Formula & Space group & Functional & Remark & Energy of mixing from Ag4Sb4Se7S and Na4Sb4Se7S in the R3m structure [meV/atom] \\
\hline
monoclinic AgNa$_{3}$Sb$_{4}$Se$_{7}$S & Cm & r2SCAN+D3(BJ) & doubtful: it includes the strain energy of another functional's geometry & 4.621 \\